DFT results

GeO [Pmn2$_1$] was studied in LDA, where its hole mass (harmonic mean over directions) equals 0.422 m_e.
Within PBE, Zn$_2$SeTe [P3m1] (-2.4% axial strain in the [0001] direction) is found to have a hole mass (harmonic mean over directions) of 0.244 m_e, an energy relative to the unstrained cell of 4.352 meV/atom and a uniaxial stress, positive in tension of -2.104 GPa.
Within revTPSS, Al$_2$Ga$_2$InSb$_5$ [Cm] is found to have a hole mass (harmonic mean over directions) of 0.101 m_e.
InSc$_2$YN$_4$ [I$\bar{4}$m2] was studied in LDA (remark: doubtful), where its hole mass (harmonic mean over directions) equals 0.330 m_e.
Within PBE, Zn6SSe5 [Cm] is found to have a hole mass (harmonic mean over directions) of 0.241 m_e.
Within PBE+D3(BJ), BiSb$_3$Se$_4$Te$_2$ [Pm] (biaxially strained by -1.5% in the (001) plane) is found to have a hole mass (harmonic mean over directions) of 0.122 m_e, an energy relative to the unstrained cell of 3.464 meV/atom and a mean in-plane stress, positive in tension of -1.257 GPa.
Within PBE, SnHfSr$_2$O$_6$ [I4/m] (remark: doubtful) is found to have a hole mass (harmonic mean over directions) of 2.012 m_e.
BiNaO$_2$ [R$\bar{3}$m] was studied in PBE, where its hole mass (harmonic mean over directions) equals 2.159 m_e and its energy relative to the P4mm structure equals 96.29 meV/atom.
AlGaInP$_3$ [P3m1] (at the lattice parameters of InGaAlAs$_3$) was studied in PBEsol, where its hole mass (harmonic mean over directions) equals 0.155 m_e.
AuCuIn2O4 [C2/m] (-1.6% uniaxial strain along [100]) was studied in vdW-DF (remark: doubtful), where its hole mass (harmonic mean over directions) equals 1.214 m_e.
Within optB88-vdW, Sn$_4$ZrS$_8$Se$_2$ [P3m1] is found to have a hole mass (harmonic mean over directions) of 0.594 m_e.
GeSi$_3$O$_8$ [P$\bar{4}$m2] was studied in rSCAN (remark: doubtful), where its hole mass (harmonic mean over directions) equals 1.825 m_e.